DFT results

[r2SCAN ΔSCF on r2SCAN+rVV10 geometries] (0001) surface of β-Si₃N₄ with NH₂ and NH coverages of 6.0 and 6.0 nm⁻², O atom (in a molecule with no bond to the surface; bonded to C and Si; one of 3 alike) of intact adsorbed (3-aminopropyl)triethoxysilane, areal coverage of 0.67 per square nanometer (remark: its lab check passed, but had no case like this): core-level O 1s binding energy (from the vacuum level of the adsorbate-free surface, calibrated to one measured line) = 536.70 eV
[LAK with a full core hole on r2SCAN geometries] amorphous In-Ga-Zn-O (In:Ga:Zn = 3:1:1), O atom (of those within 4 Å) whose 1s level changes most at an O vacancy (charge 0) (remark: such values missed their lab check; a learned potential made the glass; some sites may ionize in a larger cell; some sites aren't minima in HSE06; some sites include a lasting rearrangement of the glass): shift of the onset of the O K-edge absorption (relative to the same atom without the defect, mean over the 6 sites where it's bonded to 3 In) = -0.50 eV, shift of the onset of the O K-edge absorption (relative to the same atom without the defect, mean over the 4 sites where it's bonded to 3 In and 1 Ga) = -0.32 eV, shift of the onset of the O K-edge absorption (relative to the same atom without the defect, mean over the 3 sites where it's bonded to 1 In, 1 Ga and 2 Zn) = -0.39 eV, shift of the centroid of the O K-edge absorption (relative to the same atom without the defect, mean over 31 sites) = -0.07 eV, shift of the centroid of the O K-edge absorption (relative to the same atom without the defect, lowest of 31 sites) = -0.67 eV, shift of the centroid of the O K-edge absorption (relative to the same atom without the defect, highest of 31 sites) = 0.30 eV
[r2SCAN+rVV10 on rescaled rev-vdW-DF2 geometries] Al-terminated RuAl(100) surface covered by a layer of O atoms, 9.8 oxygen atoms per square nanometer (remark: the same calculation in rev-vdW-DF2 missed its lab check on pure metals; the layer reconstructs the surface, and other reconstructions may be lower): mean adsorption energy per O atom (O taken from gaseous H2O minus H2, negative if exothermic) = -1.14 eV
[HSE06] beta-Ga2O3 (C2/m), Li on Ga's site next to interstitial H, charge 0, spin 1/2, on the Ga site with 4 O at a mean 1.84 Å, about C1 symmetry, nucleus: Ga with 4 O at 1.82 to 1.89 Å, 1.89 Å from the atom with the most spin (remark: the isotropic part lacks core polarization): principal ⁶⁹Ga hyperfine value (smallest in size) = -76.2 MHz, principal ⁶⁹Ga hyperfine value (middle in size) = -79.1 MHz, principal ⁶⁹Ga hyperfine value (largest in size) = -81.3 MHz
[r2SCAN ΔSCF] amorphous In-Ga-Zn-O (In:Ga:Zn = 1:1:2), In atom (with a share of the trapped electrons; neighbours O at 2.15, 2.24, 2.32 and 2.33 Å; nearest metal Zn at 2.67 Å; 1.89 Å from the defect) at an O vacancy with one H 3.7 Å away (charge -1; as H on metal; the missing O was bonded to 2 Ga and 1 Zn; the metals nearest to the vacant site are Zn at 1.4 Å, In at 1.9 Å, Zn at 2.3 Å, Ga at 3.0 Å and Zn at 3.3 Å) (remark: not checked against measurements; a learned potential made the glass; metals trap two of the electrons, and in HSE06 such forms are almost never as stable as charge +1; without the cell's charged background, about 0.2 eV higher per unit of positive charge): core-level In 3d binding-energy shift (relative to its element's mean in the defect-free film) = -0.41 eV
[ωB97M-V/SMD//B3LYP-D4] aqueous Si(OSiH₃)₂(NH₂)-OSiH₃ + H₃PO₄ reaction (Si–O cleavage, silicon oxynitride cluster model), 3 additional explicit water molecules, 1 M etchant, associative mechanism (remark: this method missed its lab check): electronic energy of the intermediate relative to the separated reactants (adduct) = -103.1 kJ/mol
[rev-vdW-DF2] Ir(100) with adsorbed CCCH₂CH₂CH(C)O: shortest bond from adsorbate C to surface Ir = 2.00 Å, shortest bond from adsorbate O to surface Ir = 2.00 Å, longest C-C bond length within the adsorbate = 1.55 Å, C-O bond length within the adsorbate = 1.44 Å
[rev-vdW-DF2] NO* dissociation to N* and O* on the Pt(111) surface: N-O distance in the transition state (breaking bond) = 1.86 Å, magnitude of the transition state's imaginary frequency (rigid slab) = 332 cm-1, net Bader charge on the adsorbate in the transition state = -0.90 e, zero-point correction to the forward barrier = -0.05 eV
[collision-limit rate theory on r2SCAN-D4//ωB97X-D3(BJ)] gas-phase ligand exchange between AlF₃ and Ga(CH₃)₃ to form Al(CH₃)F₂ and Ga(CH₃)₂F (remark: not checked against measurements; no saddle was found, and the real rate may be far lower; the pair may be trapped as a complex): log10 of an upper bound on the rate constant in cm³ molecule⁻¹ s⁻¹ (100 °C, high-pressure limit) = -12.7, log10 of an upper bound on the rate constant in cm³ molecule⁻¹ s⁻¹ (200 °C, high-pressure limit) = -11.7, log10 of an upper bound on the rate constant in cm³ molecule⁻¹ s⁻¹ (300 °C, high-pressure limit) = -11.1, log10 of an upper bound on the rate constant in cm³ molecule⁻¹ s⁻¹ (400 °C, high-pressure limit) = -10.7
[B2GP-PLYP-D3(BJ)//ωB97X-D3(BJ)] the gas-phase dissociative ionization e⁻ + Te(NHMe)(NEtMe) → Te(NHMe)⁺ + NEtMe + 2 e⁻ (remark: not checked against measurements; a ground state's spin is unsure): thermochemical threshold energy at 0 K = 9.50 eV
[r²SCAN] Si, Siᵢ–Au_Si, overall spin moment 1 μB when the defect charge is 0, 0 μB when it is -1, metastable arrangement when it is -1 (remark: it has rearranged away from the named sites; one charge is never the lowest (negative U); one charge would lose its carrier to a band; such values missed their lab check): relaxation energy (charge 0, from the geometry of charge -1) = 0.01 eV, Huang Rhys factor (charge 0, from the geometry of charge -1) = 0.20, effective phonon energy (charge 0, along the 0/-1 configuration coordinate) = 33 meV, relaxation energy (charge -1, from the geometry of charge 0) = 0.01 eV, Huang Rhys factor (charge -1, from the geometry of charge 0) = 0.20, effective phonon energy (charge -1, along the 0/-1 configuration coordinate) = 33 meV
[r2SCAN on HSE06 geometries] rutile SnO2 (P42/mnm), Hg on Sn's site, charge 0, spin 1, about D2h symmetry: net spin on all the Hg atoms = 0.44 electrons, net spin on all the O atoms = 1.56 electrons, net spin on all the Sn atoms = 0.00 electrons
[r2SCAN+rVV10] α-cristobalite SiO2(101) with 4.9 single silanols per nm², band of the O-H stretch of OH bonded to Hf (the higher in wavenumber of 2 such; one mode per cell) at the reacting site after the step Hf-O-H* + SiMe3(NMe2) → Hf-O-SiMe3* + HNMe2 (earlier: HfCl4 binds at O-H and loses Cl as HCl, then H2O replaces the grafted group's Cl with OH, releasing HCl (three times)), 1.6 nm² cell (remark: the product may have lower forms): mean length of the stretching bonds = 0.959 Å, Cartesian force constant between the bond's two atoms (along the bond) = 51.3 eV/Å²
[rev-vdW-DF2] reaction Cu(hfac)(vtms)* → Cu(hfac)* + vtms* on Al-terminated θ-CuAl2(001) precovered with 13.7 H per nm², 1.83 nm² cell, hfac: hexafluoroacetylacetonate, vtms: vinyltrimethylsilane, SiC5H12 (remark: the barrier may be far too high, as the path may not begin at the reactant's lowest pose; the saddle has no imaginary mode on a rigid slab; the surface itself rearranges; the layer rearranges into a higher form than its reference, and a lower one may exist; may include a further rebuilding of the surface; further bonds break past the saddle): Cu-C distance in the transition state (breaking bond) = 2.25 Å, net Bader charge on the adsorbate in the transition state = -3.28 e, zero-point correction to the forward barrier = -0.07 eV
[r²SCAN] ZrSi₂ (Cmcm), F interstitial migration, F adjacent to 2 Si and 1 Zr at the highest saddle for diffusion parallel to the (010) plane: Bader charge of F = -1.02 e, Bader volume of F = 9.6 Å³
[RPBE//rev-vdW-DF2] the reaction Ta(CH3)3Cl2* → Ta(CH3)2Cl2* + CH3* on Al-terminated Al3Ta(110) precovered with 17.2 Al per nm², 1.4 nm² cell (remark: DFT didn't follow the whole path; the reactant is unbound in this method, so this means little): activation barrier from the adsorbed reactant = 1.16 eV
[r2SCAN-D4//ωB97X-D3(BJ)] gaseous Mo(SiF2I)I3 (remark: the singlet is spin-contaminated, so the true gap may be twice this): energy of the singlet relative to the triplet = 63.4 kJ/mol
[r2SCAN on HSE06 geometries] baddeleyite (ZrO₂), Ta_Zr–Al_Zr, spin-1/2 center with charge -1 and roughly C1 symmetry: net spin on all the Al atoms = 0.00 electrons, net spin on all the O atoms = 0.25 electrons, net spin on all the Ta atoms = 0.54 electrons, net spin on all the Zr atoms = 0.20 electrons
[RPBE//rev-vdW-DF2] Ru/Si-terminated CsCl-type RuSi(110) precovered with 6.2 Cl per nm², with RuF₅ adsorbed, 0.97 nm² of surface per periodic cell (remark: the same calculation in rev-vdW-DF2 missed its lab check on clean surfaces; the surface itself rearranges; an adsorbed state may be short-lived; the search may have missed a lower arrangement of the layer): adsorption energy (negative if bound) = -0.67 eV, change in adsorption energy from the clean surface (positive if weaker) = 2.49 eV
[RPBE on r2SCAN geometries] Nb (Im3̄m), Sb diffusing by the vacancy mechanism, occupying the Nb lattice site, associated with a missing Nb atom (remark: not checked against measurements): migration barrier (in all three dimensions) = 0.77 eV, top of the highest hop in which the guest moves (above the lowest guest-vacancy pair) = 0.59 eV, solute-vacancy binding energy (positive if they attract) = 0.41 eV
[transition-state theory on rev-vdW-DF2 with r2SCAN+rVV10's prefactor] isolated Pb atom on TiN(111) capped with a complete layer of O on the lattice sites of the next N layer (remark: the same calculation in r2SCAN+rVV10 missed its lab check on barriers; an idealized termination): rate per path of hopping in the easiest direction (25 °C) = 4.2e+07 s⁻¹, rate per path of hopping in the easiest direction (100 °C) = 3.5e+08 s⁻¹, rate per path of hopping in the easiest direction (250 °C) = 3.9e+09 s⁻¹, rate per path of hopping in the easiest direction (400 °C) = 1.5e+10 s⁻¹
[LAK on r2SCAN geometries] amorphous In-Ga oxide (In:Ga = 1:5), O atom (neighbours Ga at 1.82 Å (which has 4 O), Ga at 1.86 Å (5 O), Ga at 2.10 Å (5 O); 2.21 Å from the defect) at an O vacancy (charge +2; the missing O was bonded to 3 Ga; nearest metals Ga at 2.0 Å, Ga at 2.0 Å, Ga at 2.3 Å, Ga at 2.8 Å and Ga at 3.0 Å) (remark: such values missed their lab check; a learned potential made the glass): quadrupole coupling C_Q of ¹⁷O = 5.14 MHz, field-gradient asymmetry η = 0.56
[r2SCAN-D4/SMD//B3LYP-D4] aqueous cleavage of the Si-Si bond of Si(OH)3-SiH2CH3 (a cluster model of carbon-doped silicon) by water, 3 additional explicit water molecules, pure water, associative mechanism (remark: this method missed its lab check): Gibbs energy barrier at 25 °C (largest rise from the reactants or any minimum reached first) = 115.6 kJ/mol, log10 of the Eyring rate per bond in s⁻¹ (25 °C, in pure water) = -7.5
[HSE06 on r2SCAN geometries] amorphous In-Ga-Zn-O (In:Ga:Zn = 4:1:1), In atom (bonded to 5 O; to 6 O without the defect; 3.64 Å from the defect) at interstitial H (charge -1; as H on metal; nearest metals In at 1.8 Å, Zn at 2.0 Å, In at 2.6 Å, Ga at 3.0 Å and Ga at 3.2 Å) (remark: such values missed their lab check, which had only other elements; a learned potential made the glass; usually not the lowest form at this charge): quadrupole coupling C_Q of ¹¹⁵In = 216 MHz
[rev-vdW-DF2] W4 cluster adsorbed on the clean (001) surface of monoclinic WO₃, unreacted adsorbed state (remark: the same calculation in r2SCAN+rVV10 missed its lab check; may include a change of the surface itself; an atom lies within the surface; rests on an intact structure that is metastable against reacting with the surface): energy of the heaped or upright form less the flat-lying form = 0.30 eV
[PBE0-D3(BJ)//ωB97X-D3(BJ)] gas-phase ligand exchange between MoO₂F₂ and BCl₃ to form MoO₂ClF and BCl₂F (remark: not checked against measurements): reaction enthalpy at 298 K = -60.0 kJ/mol
[HSE06 + transition-state theory with r2SCAN prefactors] interstitial O in a non-crystalline In-Ga-Zn mixed oxide (In:Ga:Zn = 10:1:1 by moles of metal), averaged over sites (remark: a learned potential made the glass; not checked against measurements; it may sooner change its charge at most sites; a lower hop is often missed): log10 of the lowest-barrier hop's rate per second (charge 0, the O-O bond passes to another pair of O, at 100 °C) = -6.4, log10 of the lowest-barrier hop's rate per second (charge 0, the O-O bond passes to another pair of O, at 250 °C) = -0.8, log10 of the lowest-barrier hop's rate per second (charge 0, the O-O bond passes to another pair of O, at 400 °C) = 2.3
[r²SCAN] monoclinic HfO₂, Be_Hf (remark: this charge state isn't settled): displacement of the Be atom from the lattice site (charge +2) = 1.09 Å
[ωB97M-V/SMD//B3LYP-D4] third transition state in the aqueous cleavage of the Si-C bond of SiF3-CH2Si(OH)3 (a cluster model of SiC or SiCO) by HF2⁻, 3 further explicit waters, etchant at 1 mol/L, associative path; at this point: Si-C breaks and 3 H transfers: Si-C Wiberg bond order (bond to the leaving group) = 0.33, intrinsic atomic orbital charge on the central Si = 2.00 e, intrinsic atomic orbital charge on the leaving C = -1.22 e
[TASK] interstitial O near the interface of SiO2 on Si3N4, 1.4 Å into the amorphous Si3N4 from interface 2, bonded to 2 Si at charge +2, bonded to 2 Si at charge -2 (remark: one site in one model; the glass itself may hold the carrier; its depth differs with its charge; the same calculation in HSE06 missed its lab check): transition level above valence band of amorphous Si3N4 (0/-2) = 0.42 eV
[HSE06 on r2SCAN+rVV10 geometries] B1 CaO with 1 substitutional Zn on the Ca sublattice per 16-formula-unit supercell, at zero stress (remark: not checked against measurements): energy relative to 0.937 rock-salt CaO + 0.063 wurtzite ZnO = 49.9 meV per formula unit
[HSE06] rutile TiO₂ (P4₂/mnm), Au_Ti, spin magnetic moments of 0 and 1 μB in charge states +1 and 0, respectively (remark: one charge is never the lowest (negative U); depends on the cell's size; a lower state was found; such energies were too low in their lab check): vertical emission energy if radiative (electron capture at charge +1) = 0.59 eV, vertical photoionization energy (electron release from charge 0) = 2.73 eV